Calculated properties

Task: estimate the DFT-PBEsol result for Al2FeLa3O9 in P4/mmm ((001) biaxial strain, ε = +2.4%).
Answer: net spin moment 0.16 μB/atom

Q: What does PET-OMat-S (machine-learned potential) give for NiMnCs2I6 in P-3m1?
A: The frequency of the lowest Γ-point optical mode (negative values denote imaginary frequencies) is 20.90 cm-1.

Q: What does PBE+D3(BJ) give for TiHfSe2Te2 in P3m1 ((0001) biaxial strain, ε = -0.5%)?
A: The E_strain is 0.554 meV atom⁻¹ and the average in-plane stress (tensile positive) is -0.561 GPa.

Task: estimate the DFT-PBE result for PdPt3GeSi3 in Pm (under uniaxial strain of -3.6% in the [010] direction).
Answer: density of states N(E) averaged over approximately EF ± 0.2 eV 0.253 states/eV per atom